Simulation summary

1. HfLu2MgO6 (R3): r2SCAN Voigt–Reuss–Hill shear modulus 77.05 GPa, Hill-averaged Young's modulus 197.8 GPa, elastic constant C11 293.1 GPa, elastic constant C12 136.2 GPa, elastic constant C13 86.92 GPa
2. WO3 (P-421m), -0.75% biaxial strain in the (100) plane: TM average in-plane stress (σxx + σyy)/2 (tensile > 0) -0.085 GPa
3. LiC2Se2 (C2/m): r2SCAN min. optical phonon freq. at Γ (imag. as negative) 31.50 cm⁻¹
4. ordered Hg0.5Zn0.5Se0.75Te0.25 (C2): vdW-DF enthalpy of formation -0.46 eV per atom
5. Sn3YAs4 (Pm-3m): PET-OMAD-S (machine-learned potential) volume 23.7 Å^3/atom
6. K2ScRuO6 (Fm-3m): PET-OMAD-S (machine-learned potential) polycrystalline P-wave velocity 7.571 km s⁻¹, aggregate shear-wave velocity VS 4.329 km s⁻¹, Debye temperature from elastic constants 618.2 K
7. Pd2LaB2C (I4/mmm): r2SCAN+SOC mean density of states in a window of roughly ±0.2 eV centred on EF 0.338 states/eV per atom
8. AsF3 (arsenic(III) fluoride) (Pna21), P = 1.5 GPa: r2SCAN+D3(BJ) (remark: without LO-TO splitting) ω_max(Γ) 706 cm⁻¹
9. ordered InAl0.5Ga0.5BSb3 (P1): SCAN+rVV10 calculated VBM–CBM gap 0.00 eV
10. In3GaAlN5 (R3m), +1.5% biaxial strain in the (10-10) plane: PET-OMat-S (machine-learned potential) strain energy Es 5.175 meV per atom, average in-plane stress (σxx + σyy)/2 (tensile > 0) 3.902 GPa
11. W2B3 (Imm2): HSE06 enthalpy of formation -0.31 eV per atom
12. V5Ti (P-3m1): HSE06 calculated VBM–CBM gap 0.00 eV
13. CdTl2GeS4 (I-42m): PBEsol bulk modulus B 33 GPa
14. ordered Sn0.5Si0.5PbO4 (Cmmm): r2SCAN (remark: doubtful: the gap is so narrow that the bands may be inverted) me* 0.14 m0
15. ScRbS2O8 (P-3m1): r2SCAN+D3(BJ)-ATM min. optical phonon freq. at Γ (imag. as negative) -89.22 cm⁻¹, relative permittivity εr (electronic contribution, averaged over directions) 2.517, polarization-averaged long-wavelength refractive index 1.587, birefringence n∥ − n⊥ relative to the optic axis -0.042; vs experimental value: ScRbS2O8 (phase not stated): refractive index 1.548 (single crystal, at 589 nm, least principal value)
16. Hf3SnO8 (I-42m), +2.4% biaxial strain in the (001) plane: r2SCAN calculated min. direct gap 4.078 eV
17. Hf2ZrTi3N6 (C2/m), at 9 GPa: PET-OMat-S (machine-learned potential) min. optical phonon freq. at Γ (imag. as negative) 98.16 cm⁻¹
18. AlRh2Cd (Fm-3m): PET-OMAD-S (machine-learned potential) (remark: without LO-TO splitting) ω_max(Γ) 259 cm⁻¹
19. D022 niobium trialuminide: optB88-vdW min. optical phonon freq. at Γ (imag. as negative) 154.3 cm⁻¹
20. InAlPSb (P2221): HSE06 bulk modulus B 62 GPa
21. SnCdSr (P63mc): r2SCAN calculated density 6.028 g/cm³, ⟨dNN⟩ 3.077 Å, cell length a 4.969 Å, c-axis lattice parameter 8.212 Å, ⟨d⟩ from the Cd site to its 10 NNs 3.351 Å
22. Sn2HfSiO8 (Cmmm), on the lattice of Sn2GeSiO8: HSE06 calculated VBM–CBM gap 4.93 eV
23. NaBaBO3 (C2/m): DD-r2SCANH+SOC calculated VBM–CBM gap 7.40 eV
24. V2MoPd (P4/nmm): r2SCAN+D3(BJ) enthalpy of formation -0.18 eV per atom
25. HgLiCsSe2 (I-4m2): r2SCAN0 calculated VBM–CBM gap 2.60 eV
26. Si4Ge2SnC (Cm): PET-OMat-S (machine-learned potential) enthalpy of formation 0.39 eV per atom
27. Na2AsInTe4 (P2/m): r2SCAN (remark: without LO-TO splitting) ω_max(Γ) 186 cm⁻¹
28. ordered Ge0.375Sn0.625 (R3m): GFN1-xTB (tight binding) min. optical phonon freq. at Γ (imag. as negative) 22.54 cm⁻¹
29. BiCr2AgBr8 (I422): r2SCAN (remark: not the ground state) volume 28.0 Å^3/atom
30. GaNa3I4 (I4/mmm): LDA enthalpy of formation -1.30 eV per atom
31. Li3Sb (trilithium antimonide) (Pm-3n): r2SCAN calculated density 3.298 g/cm³, ⟨dNN⟩ 2.695 Å, cell length a 5.236 Å, ⟨d⟩ from the Sb site to its 12 NNs 2.927 Å; vs experimental value: Li3Sb (phase not stated): density 3.2 g/cm³ (290 K)
32. Ru2Ir (P63/mmc): r2SCAN phonon contribution to the basal-plane electrical resistivity at room temperature 7.784 μΩ-cm, phonon-limited resistivity along the c axis at room temperature 7.417 μΩ-cm, λe-ph 0.442, electron MFP at room temperature 7.347 nm